DFT results

We ran HSE06 hybrid DFT on Br at the F position (3-fold site) in F₆LuRb₃ (C2/m) (1 out of 18) and found that its substitutional energy is 2.38 eV.
When a (101) slab of Cu₂F₈Zr (I422) (4.7 Å thick layer) is calculated with r2SCAN meta-GGA, the max. atomic spin moment ms is 0.774 Bohr magnetons.
We ran DFT-LDA on Al₃FeTi₂ (P6₃/mmc) and found that its D(E) averaged from about 0.4 eV below to about 0.4 eV above EF is 1.061 states/eV per atom and its max. atomic spin moment ms is 0.000 Bohr magnetons.
We ran HSE06 hybrid DFT on SSeSn₆Te₄ (P3̄m1) and found that its theoretical energy gap between occupied and unoccupied states is 0.069 eV.
We ran SOGGA11 on the neutral Cu vacancy (6-fold site) in Cu₇O₁₂Y (Im3̄) (40-atom cell, μi = μi(pure element)) (remark: doubtful: it includes the strain energy of another functional's geometry) and found that its energy of formation is 2.92 eV.
We ran DFT (PBEsol) on Cu₂IrSc₄Zn (R3̄m) and found that its bulk modulus B is 109 GPa.
We ran vdW-DF2 on Br₄ClInK₄ (I4/m) and found that its electron effective mass m* is 0.74 m_e.
We ran HSE06 hybrid DFT on Zr at the Hf position in GaHf₂Mn₃ (R3̄m) (1 out of 8) and found that its D(E) averaged from about 0.4 eV below to about 0.4 eV above EF is 0.537 states/eV per atom.
We ran r2SCAN meta-GGA on a neutral S vacancy in Cu2STe (I-42d) (32-atom cell) and found that its D(E) averaged from about 0.4 eV below to about 0.4 eV above EF is 0.620 states/eV per atom.
When P at the C position (next to 3 Hf, 2 Nb and 1 Ta) in C₆Hf₃NbTa₂ (P1̄) (1 out of 12) is calculated with HSE06 hybrid DFT, the D(E) averaged from about 0.4 eV below to about 0.4 eV above EF is 0.247 states/eV per atom.
When a (0001) slab of Cu₂Rh (P3̄m1) (12.5 Å thick layer) is calculated with DFT (PBEsol), the D(E) averaged from about 0.2 eV below to about 0.2 eV above EF is 0.887 states/eV per atom.
We ran DFT (PBEsol) on the (110) surface of Ti3Mo2Al (P4/mmm) (9.1 Å film) and found that its surface energy σ is 2.30 J/m².
We ran r2SCAN meta-GGA on a neutral Sb interstitial in AuSbSn (P3m1) (27-atom cell, μi = μi(pure element)) (remark: doubtful) and found that its energy of formation is 0.77 eV.
When a (010) slab of ordered Ga₀.₄Al₀.₆As (Cm) (6.0 Å thick layer) is calculated with r2SCAN+D3(BJ), the theoretical direct band gap is 0.993 eV.
We ran r2SCAN+SOC on the neutral Pt vacancy in Al₂CaPt₃ (P6/mmm) (36-atom cell, μi = μi(pure element)) (remark: doubtful: it includes the strain energy of another functional's geometry) and found that its energy of formation is 2.51 eV.
We ran r2SCAN meta-GGA on V3Cr3Pd2 (R32) (remark: doubtful) and found that its bulk modulus B is 133 GPa.
When the neutral Ca vacancy in CaIn₂LaNi₄ (Pmm2) (32-atom host supercell) is calculated with r2SCAN meta-GGA, the average outward displacement of the defect's nearest neighbors is -0.093 Å and the greatest distance moved by any host atom is 0.357 Å.
When the (10-11) surface of Nb6Ru7 (R-3m) (13.1 Å film) is calculated with SevenNet-l3i5 (machine-learned potential), the surface energy σ is 2.16 J/m².
We ran r2SCAN meta-GGA on a (010) slab of AlIn₂Sb₃ (Cm) (8.6 Å thick layer) and found that its D(E) averaged from about 0.2 eV below to about 0.2 eV above EF is 0.391 states/eV per atom.
When a (001) slab of GeHfTa (P4/nmm) (7.4 Å thick layer) is calculated with r2SCAN+SOC, the D(E) averaged from about 0.2 eV below to about 0.2 eV above EF is 1.337 states/eV per atom.
When Cu₅Rh (C2/m) is calculated with r2SCAN meta-GGA, the cell volume per atom is 11.9 Å3/atom.
We ran HSEsol on AsCuPSr₂ (Cmc2₁) and found that its theoretical energy gap is 0.00 eV.
We ran HSE06 hybrid DFT on Se at the P position (site 5 of 7) in Al₅Ga₂P₇ (R3m) (1 out of 21) (remark: doubtful: it includes the strain energy of another functional's geometry) and found that its substitutional energy is 0.84 eV.
When CoHfInNi (F4̄3m) is calculated with r2SCAN meta-GGA, the D(E) averaged from about 0.4 eV below to about 0.4 eV above EF is 0.299 states/eV per atom, the spin polarisation in the vicinity of the Fermi level is 19.78 % and the max. atomic spin moment ms is 1.565 Bohr magnetons.
We ran HSE06+D3 on a freestanding sheet of CaCl₂O₄ (Ccce) (number of layers: 1) and found that its EA is 0.86 eV.
We ran DFT (PBEsol) on a (100) slab of Ga₂IrRuSr (I4̄m2) (12.7 Å thick layer) and found that its surface energy σ is 1.52 J/m².
We ran HSE06 hybrid DFT on B₄CoNi₈Pd₂Pt (Cm) and found that its theoretical energy gap is 0.00 eV.
When a (101̄1) slab of A-type O₃Y₂ (P3̄m1) (22.1 Å thick layer) is calculated with SevenNet-l3i5 (machine-learned potential), the surface energy σ is 1.48 J/m². Experiment gives O3Y2 (cubic, Ia-3) a mean surface energy of 1.66 J/m² (surface enthalpy).
We ran HLE17 on Fe8RuSi15 (I4mm) and found that its D(E) averaged from about 0.4 eV below to about 0.4 eV above EF is 0.427 states/eV per atom.
When C at the P position in PPd₃Sr (Pm) (1 out of 6) is calculated with HSE03, the D(E) averaged from about 0.4 eV below to about 0.4 eV above EF is 0.319 states/eV per atom.
When As₃LiSi₂ (Imm2) is calculated with PET-MAD-S 1.6 (machine-learned potential), the bulk modulus B is 52 GPa.
We ran PET-OMAD-S (machine-learned potential) on AuRh₄Ti₃ (R3̄m) and found that its E_form is -0.72 eV atom⁻¹.